{"formula": "neutral Mg atom interacting with a neutral Xe atom in vacuum", "case": "lowest potential curve found, separated-atom asymptote set to zero", "xc": "scalar-relativistic MP2", "remark": "not checked against measurements", "interaction energy (1.8 Å apart) [eV]": 9.274, "interaction energy (2 Å apart) [eV]": 5.089, "interaction energy (2.2 Å apart) [eV]": 2.906, "interaction energy (2.4 Å apart) [eV]": 1.732, "interaction energy (2.6 Å apart) [eV]": 1.064, "interaction energy (2.8 Å apart) [eV]": 0.659}
{"formula": "neutral In atom interacting with a neutral Sb atom in vacuum", "case": "lowest potential curve found, separated-atom asymptote set to zero", "xc": "scalar-relativistic Hartree-Fock", "remark": "not checked against measurements", "interaction energy (1.4 Å apart) [eV]": 52.05, "interaction energy (1.5 Å apart) [eV]": 34.88, "interaction energy (1.6 Å apart) [eV]": 23.63, "interaction energy (1.8 Å apart) [eV]": 11.08, "interaction energy (2 Å apart) [eV]": 5.078, "interaction energy (2.2 Å apart) [eV]": 1.944}
{"formula": "neutral Cr atom interacting with a neutral In atom in vacuum", "case": "lowest potential curve found, separated-atom asymptote set to zero", "xc": "scalar-relativistic Hartree-Fock", "remark": "not checked against measurements", "interaction energy (0.25 Å apart) [eV]": 11904.4, "interaction energy (0.3 Å apart) [eV]": 7647.1, "interaction energy (0.35 Å apart) [eV]": 5148.3, "interaction energy (0.4 Å apart) [eV]": 3598.4, "interaction energy (0.45 Å apart) [eV]": 2600.4, "interaction energy (0.5 Å apart) [eV]": 1928.9}
{"formula": "an isolated pair of neutral Sr and Te atoms", "case": "lowest electronic state found, relative to the separate atoms", "xc": "scalar-relativistic r2SCAN", "remark": "not checked against measurements", "interaction energy (1.3 Å apart) [eV]": 81.84, "interaction energy (1.4 Å apart) [eV]": 56.95, "interaction energy (1.5 Å apart) [eV]": 39.87, "interaction energy (1.6 Å apart) [eV]": 27.79, "interaction energy (1.8 Å apart) [eV]": 12.96, "interaction energy (2 Å apart) [eV]": 4.721}